Computed values

compound & symmetry & method & result & experiment \\
\hline
rock-salt PbSe & Fm-3m & optB88-vdW & shear modulus (Hill average) 28.83 GPa; Young's modulus (Hill average) 73.11 GPa; elastic constant C11 130.8 GPa; elastic constant C12 13.36 GPa; elastic constant C44 17.12 GPa & shear modulus = 25.3 GPa (rock salt, ultrasonic sound velocity), Young's modulus = 66.9 GPa (clausthalite), C11 = 124 GPa (cubic), C12 = 19.3 GPa (rock salt, 298 K), C44 = 15.9 GPa (rock salt, 298 K) \\
BeSiP2 & P-6m2 & optB88-vdW & density of states within about 0.2 eV of the Fermi level 0.481 states/eV per atom; mean Fermi velocity 6.246 10⁵ m/s & - \\